Computed values

Crystal, Theory, Remark, Result
reaction Mo((CH3)3CN)2N* → Mo((CH3)3CN)N* + (CH3)3CN* on Mo/N-terminated β-Mo2N(001), harmonic transition-state theory on RPBE//rev-vdW-DF2, the program warned about an electronic state; the saddle has no imaginary mode on a rigid slab, "log10 of the forward rate constant in s⁻¹ (200 °C) 0.1; log10 of the forward rate constant in s⁻¹ (300 °C) 2.3; log10 of the forward rate constant in s⁻¹ (400 °C) 3.8; log10 of the backward rate constant in s⁻¹ (300 °C, per site at unit coverages) 3.8"
"loss of one F atom from adsorbed Al(CH3)2F to the surface, forming Al(CH3)2* and F*, on Al-terminated Al3Ti(110)", harmonic transition-state theory on rev-vdW-DF2, this method missed its lab check on barriers; further bonds break past the saddle, "log10 of the forward rate constant in s⁻¹ (200 °C) 6.4; log10 of the forward rate constant in s⁻¹ (300 °C) 7.6; log10 of the forward rate constant in s⁻¹ (400 °C) 8.4; log10 of the backward rate constant in s⁻¹ (300 °C, per site at unit coverages) 10.5; log10 of the reaction probability per collision from the gas (300 °C) 0.0"